Simulation summary

## cubic KSrMgIn (space group F-43m)
HSE06 results
remark: doubtful: it includes the strain energy of another functional's geometry
formation energy: 0.02 eV/atom

## trigonal MgYCuP2 (space group P3m1)
r²SCAN results
formation energy: -1.07 eV/atom

## monoclinic Zr2SnS6 (space group C2/m)
rVV10 results
formation energy: -1.27 eV/atom

## Fe2Al3 (space group P-3m1)
HSE06 results
remark: not the ground state
formation energy: -0.11 eV/atom